Computed values

compound  functional  remark  ρ [g/cc]
melt-quenched amorphous Zr62Nb22P10Si6  r²SCAN  a learned potential made the glass  6.63
glassy Ge23Sb20S38Te19  r2SCAN+rVV10  a learned potential made the glass  4.42